DFT results

Formula	System	Functional	Cl-Cd distance of the newly formed bond in the product [Å]
CdF2(111)	ligand transfer F* + BCl3 → Cl* + BFCl2, which hands Cl to a top Cd atom (originally bonded to 7 F), 1.50 nm² cell	r2SCAN+rVV10	2.66